Calculated properties

compound & case & method & remark & quadrupole coupling C_Q of ⁷¹Ga [MHz] & field-gradient asymmetry η \\
\hline
amorphous 1:3:2 indium-gallium-zinc oxide & Ga atom (bonded to 4 O; to 5 O without the defect; 2.50 Å from the defect) at interstitial H (charge -1; as H on metal; nearest metals Zn at 1.7 Å, Zn at 2.1 Å, Ga at 2.5 Å, In at 3.2 Å and Zn at 3.4 Å) & r2SCAN meta-GGA & such values missed their lab check; a learned potential made the glass; usually not the lowest form at this charge & 33.4 & 0.32 \\
amorphous InGaZnO4 of low density (5.53 g/cm³) & Ga atom (bonded to 4 O at 1.80 to 1.89 Å) (the higher in coupling of 2 such), defect-free, quenched sample 5 & r2SCAN meta-GGA & such values missed their lab check; a learned potential made the glass & 24.6 & 0.38 \\